{"formula": "Hf3Si3N8", "sg": "C2, no. 5", "xc": "PET-MAD-S 1.6 (machine-learned potential)", "highest Gamma-point phonon wavenumber of the calculated cell [cm⁻¹]": 945.5}
{"formula": "K2PdBrCl3", "sg": "Amm2", "xc": "DFT (PBEsol)", "highest Gamma-point phonon wavenumber of the calculated cell [cm⁻¹]": 334.3, "ΔE_mix vs. P4/mmm K2PdCl4 and P4/mmm K2PdBr4 [meV per atom]": 0.967}
{"formula": "Cs2PbSnIBr5", "sg": "Pmmm", "xc": "SevenNet-l3i5 (machine-learned potential)", "highest Gamma-point phonon wavenumber of the calculated cell [cm⁻¹]": 143.2}
{"formula": "SnGeSi5C5", "sg": "Cm, no. 8", "xc": "PET-OMat-S (machine-learned potential)", "highest Gamma-point phonon wavenumber of the calculated cell [cm⁻¹]": 1044}
{"formula": "YGaAl2O6", "sg": "R32, no. 155", "xc": "MACE-MPA-0 (machine-learned potential)", "highest Gamma-point phonon wavenumber of the calculated cell [cm⁻¹]": 746.4}
{"formula": "Zn4Si3GeN8", "sg": "P1", "xc": "DFT (r2SCAN)", "highest Gamma-point phonon wavenumber of the calculated cell [cm⁻¹]": 907.3, "ΔE_mix vs. P21/c ZnGeN2 and P21/c ZnSiN2 [meV per atom]": 3.340}
{"formula": "Y2Lu2S3O3", "sg": "C2, no. 5", "xc": "MACE-MPA-0 (machine-learned potential)", "highest Gamma-point phonon wavenumber of the calculated cell [cm⁻¹]": 556.4}
{"formula": "CsRbTl2Cl6", "sg": "F-43m", "xc": "PET-OMat-S (machine-learned potential)", "highest Gamma-point phonon wavenumber of the calculated cell [cm⁻¹]": 226.9}
{"formula": "TiSnSi2O8", "sg": "P3, no. 143", "xc": "MACE-MPA-0 (machine-learned potential)", "highest Gamma-point phonon wavenumber of the calculated cell [cm⁻¹]": 1125}
{"formula": "zinc-blende Si0.5Ge0.5", "xc": "PET-OMAD-S (machine-learned potential)", "highest Gamma-point phonon wavenumber of the calculated cell [cm⁻¹]": 402.6, "enthalpy of mixing ΔH_mix with respect to pure Fd-3m germanium and Fd-3m silicon [meV per atom]": 11.48}
{"formula": "Na2Bi2SeS3", "sg": "Imm2, no. 44", "xc": "SevenNet-l3i5 (machine-learned potential)", "highest Gamma-point phonon wavenumber of the calculated cell [cm⁻¹]": 199.5}
{"formula": "Mg2Y4Ni2CuAg", "sg": "Amm2, no. 38", "xc": "DFT-LDA", "remark": "doubtful", "highest Gamma-point phonon wavenumber of the calculated cell [cm⁻¹]": 256.3}